First-principles data

At the harmonic transition-state theory on r2SCAN+rVV10//rev-vdW-DF2 level, CH$_{3}$OH(ads) → CH$_{3}$O(ads) + H(ads) on Ru(10-15) with 2.2 nm⁻² of preadsorbed trimethylenemethane (1.35 nm² cell, tmm: trimethylenemethane) (remark: the same calculation in rev-vdW-DF2 missed its lab check on clean surfaces' barriers; the layer has a lower arrangement that the search missed; counts from the reactant's rearranged layer; the top may be too high, as its layer is in a higher form than the reactant's; the search may have missed a lower arrangement of the layer; any barrier to entering the layer is left out) shows a log10 γ (reaction probability per gas-phase collision with the surface, no blocking by the layer, 300 °C) of 0.0.
According to r2SCAN on HSE06 geometries, O-site S in α-quartz germanium dioxide (space group P3$_{1}$21) (charge +1, spin 1/2, about C1 symmetry, nucleus: O with 2 Ge at 1.74 to 1.75 Å, 3.39 Å from the atom with the most spin) (remark: a lower, rearranged state exists; in a test radical the isotropic part was over 25% off the all-electron value) has an isotropic part of the ¹⁷O hyperfine tensor of -5.45 MHz and an A$_{dip}$(¹⁷O) (A∥ = A$_{iso}$ + 2A_dip) of -2.35 MHz.
At the RPBE//rev-vdW-DF2 level, CHOH adsorbed on Mo(110) precovered with 5.3 I per nm² (1.12 nm² cell) (remark: the same calculation in rev-vdW-DF2 missed its lab check on clean surfaces) shows an E$_{form}$ (ref. CH$_{4}$(g), H$_{2}$O(g), H$_{2}$(g)) of 2.63 eV.
According to PBEsol on HSE06 geometries, a complex of La-site Sr and an O vacancy in A-type lanthanum oxide (defect charge 0, S = 1/2, O position (6 × La, d$_{avg}$ = 2.73 Å), ~Cs point symmetry) has a summed spin population Σρ(La) of 0.65 electrons, a summed spin population Σρ(O) of 0.24 electrons and a summed spin population Σρ(Sr) of 0.11 electrons.
At the HSE06 level, a Si atom (bonded to 3 O at 1.61 to 1.63 Å and 1 Si at 2.49 Å; 1.4 Å from the defect's centre; 4.6 Å into the amorphous SiO2 from the interface) at an O vacancy (charge 0; 3.9 Å into the amorphous SiO2 from the interface) in a stack of SiO2 on 4H-SiC(11-20) (remark: one small model of the interface) shows a ground-state intrinsic atomic orbital (IAO) charge on the silicon atom of 1.39 e.
At the ωB97M-V/C-PCM//B3LYP-D4 level, Ti–N bond scission by HF(aq) in the TiF$_{3}$-NHTi(OH)$_{3}$ cluster model of an oxidized Ti nitride surface (3 additional explicit waters, etchant concentration 1 mol/L, via initial coordination of the entering group to the metal) (remark: this method missed its lab check; the change with temperature is unreliable; the metal has fewer neighbors than in many solids, so may react far more easily than its film; the metal may hold too few waters; ωB97M-V's barriers on metals are below measured ones; forms with a further bridge, which can be much lower, were left out) shows a log10 of the Eyring rate constant per bond (s⁻¹) at 80 °C and 1 M etchant of 8.3.
According to G0W0@ωB97X-D3(BJ)//ωB97X-D3(BJ), gaseous 1,4-C6H4(NH2)2 (name: 1,4-diaminobenzene) has an ionization energy of occupied level 7, counted from the highest, degenerate levels grouped of 13.2 eV, an ionization energy of occupied level 8, counted from the highest, degenerate levels grouped of 14.2 eV, an ionization energy of occupied level 9, counted from the highest, degenerate levels grouped of 14.8 eV, an ionization energy of occupied level 10, counted from the highest, degenerate levels grouped of 16.4 eV, an ionization energy of occupied level 11, counted from the highest, degenerate levels grouped of 16.4 eV and an ionization energy of occupied level 12, counted from the highest, degenerate levels grouped of 17.2 eV.
According to PBEsol ΔSCF on r2SCAN+rVV10 geometries, a surface Ti atom (bonded to 5 O, and to N of the adsorbate; 0.7 Å below the adsorbate-free surface's top heavy atom) beside intact adsorbed HNMe2 on bare TiO$_{2}$ anatase (101) surface (coverage 0.86 × 10¹⁴ cm⁻²) (remark: its calibration, in a metal, may not carry over; less sure for a transition metal in a compound) has a BE(Ti 2p3/2) relative to E$_{vac}$ of the surface prior to adsorption (single-line experimental calibration) of 462.92 eV.
At the PBEsol on HSE06 geometries level, a complex of O-site N and O-site N in ferroelectric orthorhombic hafnium oxide (charge -1, spin 1/2, on the O site with 3 Hf at a mean 2.10 Å and the O site with 4 Hf at a mean 2.18 Å, about C1 symmetry, nucleus: Hf with 6 O at 2.04 to 2.27 Å and 1 N at 2.17 Å, 2.17 Å from the atom with the most spin) (remark: this charge is never the stable one; the electron may be partly the host's own) shows an integrated spin magnetization in the atom's Voronoi volume of -0.004 electrons.
According to ωB97M-V/SMD//B3LYP-D4, the first intermediate in the aqueous cleavage of the Si-Ge bond of Si(GeH3)3-GeH3 (a cluster model of SiGe) by NH2O⁻ (3 further explicit waters, etchant at 1 mol/L, associative path; at this point: adduct) has a Wiberg bond index (WBI) for the Si-Ge bond to the departing group of 0.94, an intrinsic atomic orbital partial charge on the central silicon atom of 0.37 e, an IAO atomic charge on the departing Ge atom of 0.19 e and a Si-O WBO (newly formed bond) of 0.38.
According to r2SCAN+rVV10, the reaction Si-O-H* + Ti(OMe)4 → Si-O-Ti(OMe)3* + MeOH (next cycle's ligand exchange; following O-H* + SiCl4 → O-SiCl3* + HCl and then O-SiCl3* + H2O → O-SiCl2(OH)* + HCl and then O-SiCl2(OH)* + H2O → O-SiCl(OH)2* + HCl and then O-SiCl(OH)2* + H2O → O-Si(OH)3* + HCl; the grafted Si is bonded to one O of the surface) on α-cristobalite SiO$_{2}$(101) slab with 4.9 single Si–OH groups per square nanometer of surface (periodic cell with a 1.63 nm² cross section) has a highest occupied level of the slab relative to the vacuum level after the reaction and removal of any gaseous product of -6.99 eV, a slab ε$_{LUMO}$ referenced to the vacuum level (after the step, any evolved gas removed) of -2.56 eV and a difference in surface-normal dipole per cell, reacted surface without any gaseous product minus the step's starting surface (positive towards the vacuum) of -0.17 e Å.
According to r2SCAN, Ta grain-boundary diffusion in fcc Rh along the Σ5 (310)[001] symmetric tilt boundary (remark: this method missed its lab check) has a substitutional tantalum energy relative to the most stable tantalum state there of 0.00 eV, a substitutional tantalum–rhodium vacancy pair energy relative to the most stable tantalum state there of 1.37 eV and an excess energy of interstitial or interstitialcy Ta over the most favorable Ta state there of 1.09 eV.
At the harmonic transition-state theory on RPBE//rev-vdW-DF2 level, the reaction Si2Cl6* → 2 SiCl3* on Si-terminated tetragonal MoSi2(112) precovered with 1.8 C6H6 per nm² (simulation cell of 1.65 nm² in the surface plane) (remark: only an estimate, as no saddle converged; may be too fast, as any rise to the separated fragments isn't counted; further bonds break past the saddle) shows a log10 γ (reaction probability per gas-phase collision with the surface, no blocking by the layer, 300 °C) of -27.9.
According to r2SCAN+rVV10, the reaction O-H* + Sn(tBu)(NMe2)3 → O-Sn(tBu)(NMe2)2* + HNMe2 (first ligand exchange) on amorphous InGaZnO4 with 6.9 OH per nm² (1.16 nm² cell) (remark: one patch of a glass that a learned potential made) has a highest occupied level of the slab relative to the vacuum level after the reaction and removal of any gaseous product of -4.95 eV, a slab ε$_{LUMO}$ referenced to the vacuum level (after the step, any evolved gas removed) of -3.10 eV and a difference in surface-normal dipole per cell, reacted surface without any gaseous product minus the step's starting surface (positive towards the vacuum) of 0.56 e Å.
According to rev-vdW-DF2, the band of the rock of SiH2 bonded to C and Ge (mixed with the rock of CH3 bonded to Si; one mode per cell) at the reacting site after the step SiH3CH3(g) → SiH2CH3* + H* (at the two atoms of one dimer (bare Ge and bare Ge)) on pristine Ge(001)(2×1) (lateral cell size 2.6 nm²) (remark: not checked against measurements; the product may have lower forms) has an infrared band strength per cell for out-of-plane polarisation of 1.0 km/mol.
At the HSE06 level, interstitial H near the interface of Al2O3 on cation-terminated In0.5Ga0.5As(001) (5.1 Å into the amorphous Al2O3 from interface 1, the upper cation-terminated (001) face of In0.5Ga0.5As against Al2O3, bonded to 1 O at charge +1, bonded to 2 Al at charge -1, Fermi level at the VBM of In0.5Ga0.5As, against H2 molecules) (remark: one site in one model; not checked against measurements) shows an E$_{f}$ (q = -1) of 2.61 eV.